GGA-PBEsol predicts that a (100)-oriented surface of AuIn4 (C2/m, No. 12) (6.1 Å thick) has a D(E) averaged from about 0.2 eV below to about 0.2 eV above EF of 0.477 states/eV per atom. GGA-PBEsol gives a (010)-oriented surface of NiAsP (Pca21, No. 29) (11.1 Å thick) (remark: doubtful) a D(E) averaged from about 0.2 eV below to about 0.2 eV above EF of 0.141 states/eV per atom. GGA-PBE predicts that a slab cut parallel to the (010) plane of TiIrSi2 (thickness ≈ 9 Å, indices referred to the ordered cell) has a D(E) averaged from about 0.2 eV below to about 0.2 eV above EF of 0.703 states/eV per atom. GGA-PBE gives a (110)-oriented surface of PbGe (F-43m, No. 216) (11.4 Å thick) (remark: doubtful) a D(E) averaged from about 0.2 eV below to about 0.2 eV above EF of 0.266 states/eV per atom. GGA-PBE predicts that a slab cut parallel to the (001) plane of WGeSi (t_film ≈ 12 Å, surface ∥ parent {110}_tet) has a D(E) averaged from about 0.2 eV below to about 0.2 eV above EF of 0.627 states/eV per atom. GGA-PBEsol gives a (110) film of IrCoAl2 (about 8 Å thick, with Ge for the outermost Al) a D(E) averaged from about 0.2 eV below to about 0.2 eV above EF of 0.521 states/eV per atom. WC predicts that a (100)-oriented surface of LiAg3 (I4/mmm, No. 139) (4.0 Å thick) (remark: doubtful: the k-mesh, or the interpolation on it, may be too coarse) has a D(E) averaged from about 0.2 eV below to about 0.2 eV above EF of 0.197 states/eV per atom. GGA-PBE predicts that the (001) surface of B20 NiSi (P213) (8.9 Å film) has a D(E) averaged from about 0.2 eV below to about 0.2 eV above EF of 0.330 states/eV per atom. r²SCAN gives a (110) film of CaLaCd2 (about 11 Å thick) a D(E) averaged from about 0.2 eV below to about 0.2 eV above EF of 0.613 states/eV per atom. GGA-PBEsol gives a (100)-oriented surface of BaCu2As2 (I4/mmm, No. 139) (8.4 Å thick) (remark: doubtful) a D(E) averaged from about 0.2 eV below to about 0.2 eV above EF of 0.468 states/eV per atom. rev-vdW-DF2 gives a (110)-oriented surface of Nb2RuPt (P4/mmm, No. 123) (8.1 Å thick) a D(E) averaged from about 0.2 eV below to about 0.2 eV above EF of 0.991 states/eV per atom. GGA-PBEsol predicts that a slab cut parallel to the (111) plane of nickel disilicide (thickness: approx. 9 Å) has a D(E) averaged from about 0.2 eV below to about 0.2 eV above EF of 0.339 states/eV per atom. optB88-vdW gives HfZrTaS6 (Cm, No. 8) a D(E) averaged from about 0.2 eV below to about 0.2 eV above EF of 0.310 states/eV per atom. GGA-PBE gives orthorhombic palladium monogermanide a D(E) averaged from about 0.2 eV below to about 0.2 eV above EF of 0.287 states/eV per atom. RPBE gives InCu3O2 (R-3m, No. 166) a D(E) averaged from about 0.2 eV below to about 0.2 eV above EF of 0.086 states/eV per atom. r²SCAN gives a (11-20)-oriented surface of Zr2CSn MAX phase (6.7 Å thick) a D(E) averaged from about 0.2 eV below to about 0.2 eV above EF of 0.600 states/eV per atom.